First-principles data

GGA-PBE predicts that AuZn₂Ga₂ intermetallic (space group #37) (-1% (010) biaxial strain) (remark: doubtful: the k-mesh, or the interpolation on it, may be too coarse) has a DOS near EF (about ±0.2 eV) of 0.299 states/eV per atom.
MACE-MPA-0 (machine-learned potential) predicts that C15 V₂Ta (space group #227) (uniaxially strained by -1% along [001]) has a strain energy per atom of 1.304 meV atom⁻¹ and a uniaxial stress (tension positive) of -2.730 GPa.
PET-OMAD-S (machine-learned potential) predicts that ordered Sc₀.₇₅Al₀.₂₅N (space group #187) has a bulk elastic modulus of 171 GPa.
GGA-PBEsol gives theta-tantalum mononitride (space group #187) (-1% (0001) biaxial strain) a DOS near EF (about ±0.2 eV) of 0.034 states/eV per atom, a strain energy per atom of 6.231 meV atom⁻¹ and a direction-averaged in-plane stress σip (positive for tension) of -8.786 GPa.